Simulation summary

Within hybrid DFT (HSE06), Hf_Al–C_N in w-AlN (charge +1, spin 1/2, about C3v symmetry, nucleus: Al with 4 N at 1.88 to 1.95 Å, 7.05 Å from the atom with the most spin) is found to have an e²qQ/h of ²⁷Al of 5.10 MHz, a nuclear quadrupole coupling asymmetry η of 0.00, a net unpaired spin inside the atomic Voronoi polyhedron of 0.001 electrons and a PAW-sphere p spin population of the atom of 0.001 electrons.